Q: What does transition-state theory on r2SCAN+rVV10 give for bis(ethylcyclopentadienyl)ruthenium adsorbed on amorphous HfO2 with 6.7 OH per 100 Å² of surface (1.19 nm² supercell) (remark: not checked against measurements; crowded by its periodic images; one patch of a glass that a learned potential made)?
A: The molecular desorption activation energy from the local Arrhenius slope at 250 °C is 1.29 eV, the log10 A (s⁻¹), molecular desorption, 250 °C is 17.6, the log10 of the rate constant for non-dissociative desorption in s⁻¹ at 150 °C is 2.2, the log10 of the rate constant for non-dissociative desorption in s⁻¹ at 250 °C is 5.2, the log10 of the rate constant for non-dissociative desorption in s⁻¹ at 350 °C is 7.2 and the log10 of the rate constant for non-dissociative desorption in s⁻¹ at 450 °C is 8.6.

Task: estimate the transition-state theory on r2SCAN+rVV10 result for HfCl4 adsorbed on a full inhibitor layer of bis(dimethylamino)dimethylsilane (bound by SiMe2(NMe2)2 + H* → SiC4H12N* + C2H7N; 2.0 per nm²), less one molecule per cell, on β-Si3N4(0001) surface terminated with 6.0 OH nm⁻² and 6.0 NH nm⁻² (1.50 nm² supercell) (remark: not checked against measurements; the slab has a lower form; with estimated vibrations).
Answer: molecular desorption activation energy from the local Arrhenius slope at 250 °C 1.63 eV, log10 A (s⁻¹), molecular desorption, 250 °C 18.0, log10 of the rate constant for non-dissociative desorption in s⁻¹ at 150 °C -1.4, log10 of the rate constant for non-dissociative desorption in s⁻¹ at 250 °C 2.3 and log10 of the rate constant for non-dissociative desorption in s⁻¹ at 350 °C 4.8